First-principles data

Compound & Case & Method & Remark & Result \\
\hline
isolated B⁰–Au⁰ atom pair & zero of energy at infinitely separated atoms, lowest electronic state obtained & scalar-relativistic r2SCAN & not checked against measurements & pair interaction energy at an interatomic distance of 0.5 Å 632.2 eV; pair interaction energy at an interatomic distance of 0.6 Å 361.1 eV; pair interaction energy at an interatomic distance of 0.7 Å 211.4 eV; pair interaction energy at an interatomic distance of 0.8 Å 122.8 eV; pair interaction energy at an interatomic distance of 0.9 Å 71.72 eV; pair interaction energy at an interatomic distance of 1 Å 41.81 eV \\
an isolated pair of neutral Ti and Zr atoms & lowest electronic state found, relative to the separate atoms & scalar-relativistic ωB97M-V & not checked against measurements & pair interaction energy at an interatomic distance of 0.25 Å 9228.3 eV; pair interaction energy at an interatomic distance of 0.3 Å 6111.7 eV; pair interaction energy at an interatomic distance of 0.35 Å 4169.9 eV; pair interaction energy at an interatomic distance of 0.4 Å 2870.8 eV; pair interaction energy at an interatomic distance of 0.45 Å 2051.7 eV; pair interaction energy at an interatomic distance of 0.5 Å 1511.1 eV \\
isolated Be⁰–S⁰ atom pair & zero of energy at infinitely separated atoms, lowest electronic state obtained & scalar-relativistic r2SCAN & not checked against measurements & pair interaction energy at an interatomic distance of 0.3 Å 730.4 eV; pair interaction energy at an interatomic distance of 0.35 Å 515.4 eV; pair interaction energy at an interatomic distance of 0.4 Å 369.6 eV; pair interaction energy at an interatomic distance of 0.45 Å 269.5 eV; pair interaction energy at an interatomic distance of 0.5 Å 200.2 eV; pair interaction energy at an interatomic distance of 0.6 Å 117.1 eV \\
isolated H⁰–I⁰ atom pair & zero of energy at infinitely separated atoms, lowest electronic state obtained & scalar-relativistic Hartree-Fock & not checked against measurements & pair interaction energy at an interatomic distance of 0.05 Å 9858.9 eV; pair interaction energy at an interatomic distance of 0.07 Å 6151.4 eV; pair interaction energy at an interatomic distance of 0.1 Å 3568.6 eV; pair interaction energy at an interatomic distance of 0.125 Å 2469.8 eV; pair interaction energy at an interatomic distance of 0.15 Å 1806.1 eV; pair interaction energy at an interatomic distance of 0.2 Å 1081.2 eV \\
an isolated pair of neutral Ti and V atoms & lowest electronic state found, relative to the separate atoms & scalar-relativistic PBE0 & not checked against measurements & pair interaction energy at an interatomic distance of 0.5 Å 967.0 eV; pair interaction energy at an interatomic distance of 0.6 Å 530.1 eV; pair interaction energy at an interatomic distance of 0.7 Å 284.2 eV; pair interaction energy at an interatomic distance of 0.8 Å 161.9 eV; pair interaction energy at an interatomic distance of 0.9 Å 96.96 eV; pair interaction energy at an interatomic distance of 1 Å 57.32 eV \\
isolated P⁰–La⁰ atom pair & zero of energy at infinitely separated atoms, lowest electronic state obtained & scalar-relativistic MP2 & not checked against measurements & pair interaction energy at an interatomic distance of 0.5 Å 1495.7 eV; pair interaction energy at an interatomic distance of 0.6 Å 874.5 eV; pair interaction energy at an interatomic distance of 0.7 Å 525.9 eV; pair interaction energy at an interatomic distance of 0.8 Å 336.5 eV; pair interaction energy at an interatomic distance of 0.9 Å 229.2 eV; pair interaction energy at an interatomic distance of 1 Å 158.3 eV \\
isolated Xe⁰–Tl⁰ atom pair & zero of energy at infinitely separated atoms, lowest electronic state obtained & scalar-relativistic Hartree-Fock & not checked against measurements & pair interaction energy at an interatomic distance of 0.9 Å 611.7 eV; pair interaction energy at an interatomic distance of 1 Å 391.2 eV; pair interaction energy at an interatomic distance of 1.1 Å 253.5 eV \\
isolated N⁰–Al⁰ atom pair & zero of energy at infinitely separated atoms, lowest electronic state obtained & scalar-relativistic PBE0 & not checked against measurements & pair interaction energy at an interatomic distance of 0.3 Å 979.5 eV; pair interaction energy at an interatomic distance of 0.35 Å 679.3 eV; pair interaction energy at an interatomic distance of 0.4 Å 479.9 eV; pair interaction energy at an interatomic distance of 0.45 Å 345.5 eV; pair interaction energy at an interatomic distance of 0.5 Å 253.6 eV; pair interaction energy at an interatomic distance of 0.6 Å 144.7 eV \\
isolated Ni⁰–As⁰ atom pair & zero of energy at infinitely separated atoms, lowest electronic state obtained & scalar-relativistic LDA & not checked against measurements & pair interaction energy at an interatomic distance of 0.25 Å 9495.8 eV; pair interaction energy at an interatomic distance of 0.3 Å 6226.9 eV; pair interaction energy at an interatomic distance of 0.35 Å 4179.5 eV; pair interaction energy at an interatomic distance of 0.4 Å 2824.6 eV; pair interaction energy at an interatomic distance of 0.45 Å 1979.2 eV; pair interaction energy at an interatomic distance of 0.5 Å 1435.8 eV \\
isolated Sc⁰–Xe⁰ atom pair & zero of energy at infinitely separated atoms, lowest electronic state obtained & scalar-relativistic CCSD(T) & not checked against measurements & pair interaction energy at an interatomic distance of 0.9 Å 282.0 eV; pair interaction energy at an interatomic distance of 1 Å 194.9 eV; pair interaction energy at an interatomic distance of 1.1 Å 133.6 eV; pair interaction energy at an interatomic distance of 1.2 Å 92.79 eV; pair interaction energy at an interatomic distance of 1.3 Å 66.06 eV; pair interaction energy at an interatomic distance of 1.4 Å 47.52 eV \\
isolated N⁰–Cr⁰ atom pair & zero of energy at infinitely separated atoms, lowest electronic state obtained & scalar-relativistic Hartree-Fock & not checked against measurements & pair interaction energy at an interatomic distance of 0.1 Å 12045.8 eV; pair interaction energy at an interatomic distance of 0.125 Å 8415.2 eV; pair interaction energy at an interatomic distance of 0.15 Å 6152.2 eV; pair interaction energy at an interatomic distance of 0.2 Å 3547.7 eV; pair interaction energy at an interatomic distance of 0.25 Å 2197.3 eV; pair interaction energy at an interatomic distance of 0.3 Å 1447.4 eV \\
an isolated pair of neutral V and Br atoms & lowest electronic state found, relative to the separate atoms & scalar-relativistic LDA & not checked against measurements & pair interaction energy at an interatomic distance of 0.25 Å 8544.8 eV; pair interaction energy at an interatomic distance of 0.3 Å 5581.6 eV; pair interaction energy at an interatomic distance of 0.35 Å 3867.2 eV; pair interaction energy at an interatomic distance of 0.4 Å 2653.1 eV; pair interaction energy at an interatomic distance of 0.45 Å 1852.9 eV; pair interaction energy at an interatomic distance of 0.5 Å 1335.5 eV \\